Calculated properties

formula; space group; system; theory; result
Ba2ZrSnO6; P4/mmm, No. 123; under biaxial strain of -1.2% in the (001) plane; DFT-PBEsol; "strain energy per atom 4.842 meV per atom; mean biaxial stress (tension positive) -4.320 GPa"
bazirite (barium zirconium silicate); -; under biaxial strain of -4.5% in the (0001) plane; DFT-PBE; "strain energy per atom 32.02 meV per atom; mean biaxial stress (tension positive) -7.970 GPa"
Fe3Ni3C2; C2, No. 5; -4.5% [001] uniaxial strain, lateral dimensions fixed; PET-OMat-S (machine-learned potential); "strain energy per atom 21.33 meV per atom; uniaxial stress (tension positive) -16.13 GPa"
Li2Sb2O3Te3; R3, No. 146; -2% [0001] uniaxial strain; PET-OMat-S (machine-learned potential); "strain energy per atom 1.826 meV per atom; uniaxial stress (tension positive) -0.996 GPa"
trirutile-type magnesium tantalate; -; +1.6% [001] uniaxial strain; SevenNet-0 (machine-learned potential); "strain energy per atom 2.344 meV per atom; uniaxial stress (tension positive) 3.989 GPa"
CoFe; Cmmm, No. 65; -1% [001] uniaxial strain; MEAM (force field); "strain energy per atom 0.796 meV per atom; uniaxial stress (tension positive) -2.214 GPa"
GeSi2O6; C2, No. 5; -2.4% [100] uniaxial strain; rigid-ion Morse (force field); "strain energy per atom 1.406 meV per atom; uniaxial stress (tension positive) -1.352 GPa"
SnGe; R-3m; +3% biaxial strain in the (0001) plane; GFN1-xTB (tight binding); "strain energy per atom 12.14 meV per atom; mean biaxial stress (tension positive) 2.102 GPa"
CsSnBr2I; Amm2, No. 38; -1% [001] uniaxial strain; PBE+D3(BJ); "strain energy per atom 0.302 meV per atom; uniaxial stress (tension positive) -0.234 GPa"
arsenopyrite (iron arsenic sulfide); -; under biaxial strain of -4.5% in the (100) plane; PET-OMat-S (machine-learned potential); "strain energy per atom 80.30 meV per atom; mean biaxial stress (tension positive) -21.42 GPa"
CuMnAs; Pmm2, No. 25; under biaxial strain of +0.5% in the (001) plane; SevenNet-l3i5 (machine-learned potential); "strain energy per atom 0.230 meV per atom; mean biaxial stress (tension positive) 0.498 GPa"
CuFeSe2; P-42m; -1.5% biaxial strain in the (001) plane; SevenNet-0 (machine-learned potential); "strain energy per atom 1.011 meV per atom; mean biaxial stress (tension positive) -0.510 GPa"